{"compound": "substitutional Mo on the Al sublattice at the Σ9 (221)/[11̄0] STGB in CsCl-type NiAl", "system": "on the Al site under the strongest compression, 1 solute/0.74 nm²", "method": "r2SCAN", "remark": "not checked against measurements", "ΔE_seg from a substitutional site in bulk NiAl (negative = attractive) [eV]": -0.58}
{"compound": "Si substituting for Ni at the coincidence interface of NiAl(110) with bcc Ta(110)", "system": "in place of the most compressed Ni, solute density 1 per 0.70 nm², commensurate at 2:3 surface cells, rotated through 0°, Ta lattice strained by 0.1% and 0.1%", "method": "r2SCAN", "remark": "not checked against measurements; an idealized interface, with no sites tried inside the Ta; a lower, rearranged form isn't counted", "ΔE_seg from a substitutional site in bulk NiAl (negative = attractive) [eV]": 0.02}